Crystal	Symmetry	Case	Theory	Remark	Calculated smallest direct gap [eV]
AlIn3Se4	P1	sheet, 1 layer	r2SCAN+D3(BJ)	-	2.372
SnBiSbTe4	R3m	sheet, 1 layer	r2SCAN+rVV10	-	0.926
delafossite LaCuO2	-	(11-20) surface, thickness t = 3.8 Å	HSE06	-	3.722
Sn2Ge3SeTe4	Cm, No. 8	(010) surface, thickness t = 6.3 Å	PBEsol	doubtful: the k-mesh, or the interpolation on it, may be too coarse	0.388